First-principles data

Calculations on the reaction Ge-Se + H2 → Ge-H + H-Se of one molecule with one Ge-Se bond in a-GeSe (product of attack on a representative 2.52 Å Ge–Se bond, attacked Ge initially coordinated by 3 Se, leaving Se by 2 Ge at 109° to that bond) with r2SCAN+rVV10 (remark: a learned potential made the glass; the attacked bond doesn't fully break) yield a Ge–Se distance (attacked atom to leaving atom) of 2.67 angstrom, an interatomic distance from the attacked Ge center to the attacking H of the reacting molecule of 1.58 angstrom, a H–H separation between the attacking and transferring atoms of the molecule of 3.93 angstrom and a Se···H distance (leaving atom to transferred atom) of 1.49 angstrom. Calculations on the reaction Ge-Se + H2 → Ge-H + H-Se of one molecule with one Ge-Se bond in a-GeSe2 (for one 2.4 Å bond taken because it yields a low product, with the molecule placed alongside but not yet reacted, the attacked Ge being bonded to 4 Se and the leaving Se to 2 Ge at an angle of 79° to that bond) with r2SCAN+rVV10 (remark: a learned potential made the glass) yield a Ge–Se distance (attacked atom to leaving atom) of 2.40 angstrom, an interatomic distance from the attacked Ge center to the attacking H of the reacting molecule of 3.85 angstrom, a H–H separation between the attacking and transferring atoms of the molecule of 0.75 angstrom and a Se···H distance (leaving atom to transferred atom) of 2.81 angstrom.